First-principles data

GaSiO3 (P-31m); TASK; conduction-band effective mass 0.45 m_0
Mo2SeTe3 (Cm), sheet, 3 layers; HSE06; conduction-band effective mass 0.63 m_0
Ca2ZnNAs (P21/m); PBEsol; conduction-band effective mass 0.68 m_0
lead tin selenide (Pb5SnSe6) (Amm2), ultrathin sheet, layer count 2; rev-vdW-DF2 (remark: doubtful); conduction-band effective mass 0.12 m_0
Sr6Te5Se (C2/m); PBEsol (remark: doubtful); conduction-band effective mass 0.35 m_0
bismuth molybdenum nitride (BiMoN3) (C2/c); PBEsol; conduction-band effective mass 0.58 m_0
magnesium zinc cadmium telluride (Mg2ZnCdTe4) (I-4); r2SCAN; conduction-band effective mass 0.16 m_0
AcLaTl2Te3Se (Pm); PBEsol; conduction-band effective mass 0.67 m_0